Task: estimate the r²SCAN+rVV10 result for a Cl atom (bonded to B) of intact adsorbed BCl3 on amorphous HfO2 with 6.7 F per nm² (coverage 0.84 per nm²) (remark: one small patch, and a learned potential made the glass; the surface is metastable, as it has a lower form).
Answer: r(Cl-B) 1.79 Å and height along the surface normal, measured from the adsorbate-free slab's topmost heavy atom -0.9 Å

Q: What does r²SCAN+rVV10 give for a Cl atom (in BCl2; bonded to B; one of 2 alike) of reacted BCl3 (split into BCl2 (on O) and Cl (on In)) on pristine bixbyite-type In2O3(111) (adsorbate coverage of 0.56 per nm²) (remark: other products may be lower)?
A: The r(Cl-B) is 1.76 Å and the height along the surface normal, measured from the adsorbate-free slab's topmost heavy atom is 2.5 Å.